DFT results

BaYMn₂O₆ in P4/mmm, tetragonal by PBEsol+U → total magnetic moment per atom 0.69 Bohr magnetons per atom
PtRuF₆ in P312, trigonal, lattice fixed to that of NiRuF₆ by HSE06 → total magnetic moment per atom 0.00 Bohr magnetons per atom
Fe3CoPdMn in P3m1, at 20 GPa by PBEsol → total magnetic moment per atom 1.60 Bohr magnetons per atom
FeIrNi₆ in P4/mmm, tetragonal by r2SCAN → total magnetic moment per atom 1.12 Bohr magnetons per atom
CaCoNiGe₂ in I4̄m2, tetragonal, (001) plane strained biaxially by -3%, remaining dimensions unchanged by HSE06 → total magnetic moment per atom 0.22 Bohr magnetons per atom
CrIr₇ in Fm3̄m, cubic, (111) plane strained biaxially by +3%, remaining dimensions unchanged by r2SCAN → total magnetic moment per atom 0.25 Bohr magnetons per atom
Co4N in Pm-3m by r²SCAN+SOC → total magnetic moment per atom 1.35 Bohr magnetons per atom
GdCoPb₅ in P4/mmm, tetragonal, ε_biax = -1% in the (001) plane by PBEsol → total magnetic moment per atom 1.08 Bohr magnetons per atom
C10H12Br2CuN4O2 in P-1 by BEEF-vdW (remark: doubtful: it relaxed to a cell whose proportions differ from the given one's by over 8%) → total magnetic moment per atom 0.03 Bohr magnetons per atom
FePt₂Zn in P4/mmm, tetragonal, ε_biax = -1.2% in the (001) plane by PBEsol+SOC → total magnetic moment per atom 0.84 Bohr magnetons per atom
SrVO₃ in P2₁/m, monoclinic by B1WC → total magnetic moment per atom 0.20 Bohr magnetons per atom
TiFe4In in F-43m, +0.8% biaxial strain in the (111) plane by LDA (remark: doubtful) → total magnetic moment per atom 0.92 Bohr magnetons per atom
Fe5Si in P-62m by PBEsol → total magnetic moment per atom 0.73 Bohr magnetons per atom
Cr₃Hf₂Ta₃C₈ in P2/m, monoclinic, +4.5% strain applied along the [001] axis by BEEF-vdW → total magnetic moment per atom 0.20 Bohr magnetons per atom
Co8Pt in I4/mmm by HLE17 → total magnetic moment per atom 1.59 Bohr magnetons per atom
Rb₂NaFeBr₆ in Fm3̄m, cubic by r2SCAN (remark: not the ground state) → total magnetic moment per atom 0.50 Bohr magnetons per atom